Simulation summary

crystal	symmetry	system	theory	remark	mean electron mass [m_e]	measured
antifluorite SnMg$_2$	-	6 GPa	DFT (r2SCAN)	-	0.23	SnMg2 (antifluorite, Fm-3m) at ambient pressure: electron mass = 0.37 m_e (density-of-states)
monoclinic Ga$_2$YScN$_4$	Pm	-	DFT (PBEsol)	-	0.28	-
Mg3Zn5O8	P3m1	-	DFT (PBE)	-	0.23	-
PdP2	C2/c	+1.5% biaxial strain in the (001) plane	DFT-LDA	doubtful: the gap is so narrow that the bands may be inverted	0.20	-
monoclinic SnGe$_2$O$_6$	C2	ε$_{biax}$ = +1% in the (010) plane	DFT (PBEsol)	-	0.38	-
orthorhombic ZrSrO$_3$	Pnma	-	DFT-LDA	-	0.66	-
fluorite HfO$_2$	-	9 GPa	WC	-	0.75	-
monoclinic Sn$_2$K$_2$Se$_5$	C2/c	-	DFT (PBEsol)	-	0.22	-
monoclinic ordered WS$_{1.25}$Te$_{0.75}$	Pm	-	DFT-LDA	doubtful: the gap is so narrow that the bands may be inverted	0.42	-
tetragonal Sc$_2$AsPO$_8$	I$\bar{4}$m2	uniaxial strain ε = +3% along [100]	optB88-vdW	doubtful	0.87	-
Mg2Cd2SSeTe2	Pmm2	+1% biaxial strain in the (001) plane	DFT (PBE)	-	0.14	-
ScInGa2O6	P3m1	-	mBJ	-	0.36	-
HfPtS4	P2/m	-0.75% biaxial strain in the (100) plane	rev-vdW-DF2	-	0.41	-
trigonal ordered W$_{0.5}$Mo$_{0.5}$SeTe	P3m1	ε$_{biax}$ = +2.25% in the (0001) plane	DFT (PBE)	doubtful	0.54	-
monoclinic GaAlO3	C2/m	+3.6% shear strain between [001] and [010]	DFT (PBEsol)	-	0.32	-
cubic perovskite SnPbO$_3$	Pm$\bar{3}$m	-	DFT (PBE)	-	0.20	-
orthorhombic Hf$_3$N$_2$O$_3$	Cmcm	4 GPa	rSCAN	doubtful: the result may have an error that comes from the set-up or the analysis	1.25	-
InB3N4	P-6m2	-	DFT (r2SCAN)	-	0.26	-
orthorhombic NbPb$_2$ScO$_6$	Pmm2	-	MS2	doubtful	0.95	-
orthorhombic SiS$_2$	-	8 GPa	PBE+D3(BJ)	-	0.52	-
monoclinic CuNa$_2$F$_4$	P2$_1$/c	-	DFT (PBE)	doubtful	4.86	-
rhombohedral ordered MgS$_{0.5}$Te$_{0.5}$	R3m	-	DFT (PBE)	-	0.23	-
trigonal ordered In$_{0.5}$Ga$_{0.5}$Se	P3m1	uniaxial strain ε = +3% along [11$\bar{2}$0]	r2SCAN+rVV10	-	0.10	-
hexagonal Ba$_2$CsPBr$_2$	P$\bar{6}$m2	-	PBEsol+D3(BJ)	-	0.38	-
lonsdaleite (C)	P63/mmc	+1.6% biaxial strain in the (0001) plane, other dimensions held	RPBE	-	0.40	unstrained C (diamond, Fd-3m): electron mass = 0.386 m_e (single crystal, conductivity, time-resolved cyclotron resonance)
MnGeO$_3$ ilmenite	-	-	DFT (PBEsol)	-	0.31	-
monoclinic Ti$_2$ThO$_6$	C2/c	uniaxial strain ε = -1% along [010]	r2SCAN+rVV10	-	2.86	-
wurtzite CdSe	-	-	DFT (r2SCAN)	-	0.10	electron mass = 0.13 m_e (mean value)
monoclinic ordered Ba$_{0.5}$Sr$_{0.5}$TiO$_3$	Cm	ε$_{biax}$ = +0.8% in the (010) plane	DFT (PBEsol)	-	0.86	-
trigonal Hf$_2$Si$_3$C$_5$	P3m1	-	DFT (PBEsol)	-	0.74	-
MoCrO$_6$	-	2D slab, isotropic in-plane strain of +0.5%	rSCAN	-	1.09	-
GeC5	P3m1	+2.4% biaxial strain in the (0001) plane, other dimensions held	DFT-LDA	doubtful	0.43	-